First-principles data

crystal & space group & system & method & remark & result \\
\hline
c-BN & - & H$_{\mathrm{i}}$–C$_{\mathrm{B}}$ complex, charge -1, spin 1/2, about Cs symmetry, nucleus: N with 3 B at 1.48 to 1.49 Å, 1.96 Å from the atom with the most spin & DD-PBE0 on HSE06 geometries & this charge is never the stable one & isotropic hyperfine parameter A$_{iso}$ of ¹⁴N 79.5 MHz; ¹⁴N anisotropic hyperfine constant b (A∥ = a + 2b) 14.6 MHz; e²Qq/h (¹⁴N) -1.92 MHz; spin-up minus spin-down electron count in the atom's Voronoi cell 0.255 electrons \\
aqueous cleavage of the Si-O bond of Si(OH)3-OB(OH)3⁻ (a cluster model of borosilicate glass) by HO2⁻ (keeping its O-O bond) & - & 3 additional explicit water molecules, 1 M etchant, associative mechanism & ωB97M-V/SMD//B3LYP-D4 & this method missed its lab check; continuum solvation is poor at so high a charge & gas-phase electronic contribution to ΔG‡ at 25 °C 201.9 kJ/mol; solvation part of ΔG$_{act}$ (continuum model, T = 25 °C) -207.7 kJ/mol; zero-point correction to the Gibbs free energy barrier at 25 °C 8.5 kJ/mol; thermal correction to ΔH‡ at 25 °C (ZPE not included) -5.5 kJ/mol; entropy term (-TΔS) of the free energy barrier at 25 °C 66.0 kJ/mol \\
Al–Cl scission step Al(C5H7O2)Cl* → Al(C5H7O2)* + Cl* (C5H7O2 = acetylacetonate) on Al/Ru-terminated RuAl(110) & - & acac: acetylacetonate & rev-vdW-DF2 & this method missed its lab check & E$_{TS}$ − E$_{IS}$, with the adsorbed reactant as initial state 0.53 eV \\
hydroxylated monoclinic HfO$_2$(-111) surface bearing 2.3 terminal OH and 2.3 bridging OH per nm² & - & reaction O-H* + AlBr3 → O-AlBr2* + HBr (first ligand exchange), slab area 1.31 nm² per cell & r2SCAN+rVV10 & other bonds change too & ZPE contribution to ΔE$_{rxn}$ (separated products relative to separated reactants) -0.09 eV \\
β-Si$_3$N$_4$(0001) with surface densities of 6.0 NH$_2$/nm² and 6.0 NH/nm² & - & etch step (*N)2SiF2 + HCl(g) → (*N)SiClF2 + *NH (HCl breaking the Si-N back bond; once the site has reacted with 1 HF; the site also has a dative bond to *NH2), 1.50 nm^2 surface supercell & transition-state theory on HSE06-D3(BJ)//r2SCAN+rVV10 & r2SCAN+rVV10 missed its lab check on barriers; a higher saddle may lie on the way; a lower path may exist & log10 of the rate in s⁻¹ at which a free site reacts over the barrier with the gas at 1 Torr, 250 °C -17.3; log10 of the rate in s⁻¹ at which a free site reacts over the barrier with the gas at 1 Torr, 600 °C -9.5; common logarithm of the elementary-step rate constant in s⁻¹ at 25 °C, referenced to the adsorbed state -37.7; common logarithm of the elementary-step rate constant in s⁻¹ at 250 °C, referenced to the adsorbed state -16.2; common logarithm of the elementary-step rate constant in s⁻¹ at 600 °C, referenced to the adsorbed state -4.7 \\
Sb on Ta's site in amorphous Ta50N32O18 & - & mean over sites & r2SCAN meta-GGA & not checked against measurements; a learned potential made the glass; other atoms move most in some hops; some hops differ from the host atom's; only 2 sites gave a value; sites were chosen for an easy hop of the host's atom & difference in vacancy-mediated diffusion activation energy from Ta self-diffusion, taken as barrier difference less vacancy binding energy -0.42 eV \\
amorphous In-Ga-Zn oxide (In:Ga:Zn = 2:1:1) & - & In atom (bonded to 5 O; 3.61 Å from the defect) at an O vacancy holding one H (charge -1; as H on metal; the missing O was bonded to 1 In, 1 Ga and 1 Zn; nearest metals Ga at 1.5 Å, In at 1.8 Å, Zn at 2.1 Å, In at 3.6 Å and In at 3.6 Å) & r2SCAN meta-GGA & such values missed their lab check, which had only other elements; a learned potential made the glass; it may ionize in a larger cell; metals trap two of the electrons, and in HSE06 such forms are almost never as stable as charge +1 & C_Q(¹¹⁵In) 308 MHz; η$_Q$ 0.62 \\
diamond-cubic Ge & Fd-3m & In on Ge's site next to a vacancy of Ge, at the measured lattice, charge -2, spin 1/2, about C2h symmetry, nucleus: Ge with 3 Ge at 2.46 to 2.49 Å and 1 In at 2.83 Å, 3.74 Å from the atom with the most spin, mean of 2 alike & DD-PBE0 on HSE06 geometries & probably depends on the cell's size; sensitive to the k-mesh; rough, as it's sensitive to the k-mesh; the isotropic part lacks core polarization & isotropic ⁷³Ge hyperfine constant 4.56 MHz; anisotropic ⁷³Ge hyperfine coupling constant b (A∥ = a + 2b) 0.10 MHz \\
initially clean Au(100) after adsorption of 5.9 I atoms per nm² & - & removal of one surface atom as Au(g), 1.34 nm^2 surface supercell & RPBE//r2SCAN+rVV10 & not checked against measurements; an upper bound & energy required for removal at the least strongly held site found, any ligands being taken from the surface 2.56 eV \\
interfacial Sc at coincident Mo(110)/TiN(001) & - & Γ = 1/0.84 atoms/nm², 12:10 interface supercell, twisted by 26.2°, TiN lattice strained -1.9% and -4.1% & r2SCAN meta-GGA & not checked against measurements; an idealized interface, with no sites tried inside the TiN; the fracture surfaces are metastable & solute free-surface segregation energy, TiN fracture surface vs bulk Mo substitutional site (negative if favourable) 1.90 eV \\
In$_2$O$_3$ with an amorphous structure & - & O atom (bonded to 4 In; 3.36 Å from the defect) (the higher in shift of 2 such) at an O vacancy with one H 2.1 Å away (charge -1; as H on metal; the missing O was bonded to 3 In; the metals nearest to the vacant site are In at 1.6 Å, In at 1.8 Å, In at 2.1 Å, In at 3.6 Å and In at 3.8 Å) & r2SCAN meta-GGA & not checked against measurements; a learned potential made the glass; it may ionize in a larger cell; metals trap two of the electrons, and in HSE06 such forms are almost never as stable as charge +1; without the cell's charged background, about 0.2 eV higher per unit of positive charge; with the core hole its sign may differ & initial-state O 1s core-level shift (CLS) from the mean O binding energy in the defect-free film 0.34 eV; initial-state ΔBE(O 1s) vs. the same atom without the defect 0.02 eV \\
amorphous In-Ga-Zn oxide (In:Ga:Zn = 5:1:6) & - & O atom (neighbours Ga at 1.82 Å (which has 4 O), In at 2.07 Å (5 O), In at 2.13 Å (5 O); 3.49 Å from the defect) at an O vacancy holding one H (charge +1; as H on metal; the missing O was bonded to 2 In and 2 Zn; nearest metals Zn at 1.7 Å, In at 2.0 Å, In at 2.6 Å, Zn at 2.8 Å and Zn at 3.0 Å) & HSE06 on r2SCAN geometries & such values missed their lab check; a learned potential made the glass & ¹⁷O NMR quadrupolar coupling parameter C_Q 3.83 MHz; η$_Q$ 0.70 \\
lone Al ad-atom on Mo(211) & - & - & transition-state theory on r2SCAN+rVV10 & this method missed its lab check on barriers; the slab's magnetism may be an artefact & hopping rate per path in the easiest direction at 25 °C 100000 s⁻¹; hopping rate per path in the easiest direction at 100 °C 3.5e+06 s⁻¹; hopping rate per path in the easiest direction at 250 °C 2e+08 s⁻¹; hopping rate per path in the easiest direction at 400 °C 1.8e+09 s⁻¹ \\
α-cristobalite SiO2(101) with 4.9 single silanols per nm² & - & reaction O-Zr(C5H5)(NMe2)2* + H2O2 → O-Zr(C5H5)(NMe2)(OOH)* + HNMe2 (co-reactant's ligand exchange; following O-H* + ZrCp(NMe2)3 → O-Zr(C5H5)(NMe2)2* + HNMe2; the grafted Zr is bonded to one O of the surface), 1.63 nm² cell & RPBE//r2SCAN+rVV10 & r2SCAN+rVV10 missed its lab check on barriers; a barrierless path may exist; a lower path may exist & activation energy from the adsorbed state 0.00 eV; barrier height measured from the separated reactants 0.55 eV; reverse energy barrier from the product state before desorption 1.04 eV; overall barrier height including desorption, max(E$_j$ − E$_i$) over all states i and later states j 0.55 eV \\
Si dangling bond back-bonded to two Si and one O near the SiO$_2$/Si(001) interface & - & 1.2 Å into the Si from interface 1, total charge 0, reaction: Si-H → bare Si + H on a nearby anion & r2SCAN meta-GGA & one path at one site in one model; the products have a lower arrangement; the same calculation in HSE06 missed its lab check & back-reaction barrier, E$_b$,rev 0.30 eV; reaction energy ΔE$_r$ (E$_{FS}$ − E$_{IS}$) 2.69 eV \\
AlTi$_2$N & P6$_3$/mmc & (0001) facet, MAX-phase structure, 27.2 Å slab, relaxed in the 1×1 cell, cut between atomic planes 2.24 Å apart, with Ti outermost on one side and Al on the other, on the side cut with Ti outermost, for the N atom 1.15 Å below the outermost atom & r2SCAN meta-GGA & r2SCAN probably overstates the clean faces' magnetism & atomic displacement along the outward surface normal from the bulk-truncated position -0.01 Å; magnitude of the lateral shift from the unrelaxed bulk position 0.00 Å; net Bader charge -1.94 e; shortest nitrogen-titanium distance 2.07 Å; on-site magnetic moment m 0.02 Bohr magnetons \\
clean Cu(111) surface & - & band of the skeletal bend at CH bonded to two C and Cu (2 modes per cell) at the reacting site after the step RuCp2 → Ru(C5H5)* + C5H5*, supercell cross-section 0.9 nm² & DFT (PBEsol) & not checked against measurements; the product may have lower forms & I$_{IR}$ per cell (E ⊥ surface) 0.0 km/mol \\
the aqueous equilibrium [RhCl2(H2O)4]⁺ + Cl⁻ ⇌ [RhCl3(H2O)3] + H2O & - & - & ωB97M-V/SMD//B3LYP-D4 with 12 explicit outer waters plus a DLPNO-CCSD(T) correction found without them & the same calculation in ωB97M-V/SMD missed its lab check; the method's mean absolute error on like measurements is 2.3 log units & log10 K$_{assoc}$ at T = 25 °C 3.1 \\
gaseous MgCp(NHtBu) & - & name: (tert-butylamido)(cyclopentadienyl)magnesium & G0W0@ωB97X-D3(BJ)//ωB97X-D3(BJ) & - & ionization energy of occupied level 1, counted from the highest, degenerate levels grouped 7.7 eV \\
Pca2₁ ZrO$_2$ with 6.25% Er on cation sites, compensated by vacancies on 1.56% of O sites & - & ε = +2% (biaxial), (001) film, Zr$_{30}$Er$_2$O$_{63}$ SQS supercell, uniform P reversal, oxygen moving across the cation planes via a Pbcm structure & r2SCAN meta-GGA & not checked against measurements & activation barrier for ferroelectric switching 157.9 meV per formula unit; relative energy of the reversed state (initial state = 0, dopants not redistributed) 3.0 meV per formula unit; P$_s$ along c (ΔP/2) 71.3 μC cm⁻² \\
amorphous AlOF model & - & ligand transfer F* + Ga(NMe2)3 → NMe2* + GaF(NMe2)2, which hands NMe2 to a top Al atom (originally bonded to 4 F and 2 O), 1.39 nm^2 surface supercell & rev-vdW-DF2//r2SCAN+rVV10 & r2SCAN+rVV10 missed its lab check on barriers; a higher saddle may lie on the way; a lower path may exist; one site of one small amorphous model; the barrier may be largely the molecule's release from another site; the starting site has a lower form & activation energy from the adsorbed state 3.25 eV; E$_{TS}$ − E$_{separated}$ reactants 0.18 eV; transition-state energy relative to the adsorbed products 1.94 eV; highest overall barrier between any state and a later state, with the desorption step counted 3.25 eV \\
capacitor at V = 0 (film: wurtzite Al$_{0.67}$Sc$_{0.33}$N (0001), both electrodes: TiN (111) with Ti termination) & - & 8 cation planes thick, ordered alloy with zigzag chains of the rarer cation, rock-salt TiN strained to fit the film, abrupt single-domain model, with Mo in place of the metal of the electrode's first plane at its top interface, polarized toward the top interface, planes counted from the interface that the polarization points away from & r2SCAN+rVV10 & not checked against measurements; the electrode is strained by up to 5.6% & layer-averaged cation Bader charge (cation layer 7) 2.22 e; layer-averaged cation Bader charge (cation layer 8) 1.98 e \\
amorphous SiOₓ (x = 1.75) containing one interstitial Rh atom & - & total charge +1, sample mean over the set of cells & r2SCAN meta-GGA & the glass is a bond-switching model & total magnetic moment at the transition state of migration 0.0 Bohr magnetons; distance between Rh and the closest neighboring atom in the activated state of migration 2.15 Å; distortion energy of the amorphous matrix at the saddle point for migration 2.32 eV \\
Pca2₁ ZrO$_2$ with 6.25% Nd on cation sites, compensated by vacancies on 1.56% of O sites & - & (001) film, ε$_{xx}$ = ε$_{yy}$ = 0%, single SQS cell (Zr$_{30}$Nd$_2$O$_{63}$), lowest unconstrained switching pathway found, 32 f.u. switched & HSE06 on r2SCAN+rVV10 geometries & 4f levels left out & calculated electronic band gap (at the transition state) 4.97 eV \\